| crystal | space group | method | result |
|---|---|---|---|
| triclinic C24H18CuN8O2 | P-1, triclinic | r2SCAN+rVV10 | 2p orbital population per N atom (occupied states) 3.2; DOS-weighted average of E − E_VBM over occupied N 2p states -4.90 eV; 1s orbital population per H atom (occupied states) 0.7; DOS-weighted average of E − E_VBM over occupied H 1s states -6.48 eV |
| rhombohedral InTl3Na4O8 | R-3m, rhombohedral | DFT (r2SCAN) | closest In–O contact distance 2.22 Å; closest Tl–O contact distance 2.29 Å; closest Na–O contact distance 2.43 Å |
| SrZnIn2 | Cmcm | DFT (r2SCAN) | elastic tensor component C11 59.6 GPa; elastic tensor component C12 36.1 GPa; elastic tensor component C13 21.1 GPa; elastic tensor component C22 91.3 GPa; elastic tensor component C23 26.7 GPa; elastic tensor component C33 89.9 GPa |
| rhombohedral Al3Tb | R-3m, rhombohedral | DFT (r2SCAN) | L* 82; colour parameter a* 1; b* -1; C* (CIELAB color) 1 |
| orthorhombic ordered K0.4Li0.6F | Amm2, orthorhombic | DFT (r2SCAN) | VB1–VB2 splitting 0.00 eV |
| orthorhombic Ho3CsTe5 | Pnma, orthorhombic | r2SCAN+rVV10 | conduction-band density-of-states effective mass 0.69 m₀; effective density of states for electrons at T = 300 K 1.4e+19 per cm³; energy difference between the first and second conduction bands 0.00 eV; mh 0.53 m₀; effective hole mass for density of states calculations 0.65 m₀; effective density of states in the valence band at 300 K 1.3e+19 per cm³ |
| RuRh5Ga6 | Immm | DFT (r2SCAN) | ρ × λ (worst axis) 25.6 ×10⁻¹⁶ Ω m² |
| tetragonal Co4ScSi2 | P42/mnm, tetragonal | DFT (r2SCAN) | 3d orbital population per Sc atom (occupied states) 2.0; mean energy of the filled scandium 3d states measured from the Fermi level -2.33 eV; 3d orbital population per Co atom (occupied states) 7.8; mean energy of the filled cobalt 3d states measured from the Fermi level -2.59 eV; 3p orbital population per Si atom (occupied states) 3.2; mean energy of the filled silicon 3p states measured from the Fermi level -3.96 eV |
| hexagonal Bi3Sn3Ti10 | P-62m, hexagonal | DFT (r2SCAN) | average atomic basin volume of titanium from Bader analysis 13.9 Å³; average atomic basin volume of tin from Bader analysis 28.9 Å³; average atomic basin volume of bismuth from Bader analysis 29.8 Å³ |
| tetragonal Fe2LuB2 | I4/mmm, tetragonal | DFT (r2SCAN) | electric field gradient (EFG) Vzz at lutetium nuclei -12.1 ×10²¹ V/m²; EFG asymmetry parameter η at the Lu site 0.00; magnitude of CQ(Lu) 1017 MHz; highest nuclear quadrupole resonance frequency of lutetium 218 MHz; electric field gradient (EFG) Vzz at iron nuclei -1.40 ×10²¹ V/m²; EFG asymmetry parameter η at the Fe site 0.00 |
| monoclinic Cu3PtCa3 | C2/m, monoclinic | DFT (r2SCAN) | formation energy -0.3 eV atom⁻¹ |
| orthorhombic Pt6PdGe | Fmmm, orthorhombic | DFT (r2SCAN) | average atomic basin volume of palladium from Bader analysis 13.7 Å³; average atomic basin volume of platinum from Bader analysis 16.0 Å³; average atomic basin volume of germanium from Bader analysis 12.2 Å³ |
| monoclinic TiSc5C4 | C2/m, monoclinic | DFT (r2SCAN) | electric field gradient (EFG) Vzz at titanium nuclei -1.07 ×10²¹ V/m²; EFG asymmetry parameter η at the Ti site 0.51; magnitude of CQ(Ti) 6.41 MHz; highest nuclear quadrupole resonance frequency of titanium 1.34 MHz |
| tetragonal In2Zn2La | I4/mmm, tetragonal | DFT (r2SCAN) | La 5d partial density of states at the Fermi level per eV per La atom 0.62; La 4f partial density of states at the Fermi level per eV per La atom 0.088; Zn 3d partial density of states at the Fermi level per eV per Zn atom 0.008; In 5s partial density of states at the Fermi level per eV per In atom 0.030; In 5p partial density of states at the Fermi level per eV per In atom 0.23 |
| tetragonal ZnPtBaGe2 | I-4m2, tetragonal | DFT (r2SCAN) | formation energy -0.6 eV atom⁻¹ |
| La6Si2AsI3 | C2/m | r2SCAN+rVV10 | DOS(EF) 0.47 per eV per atom |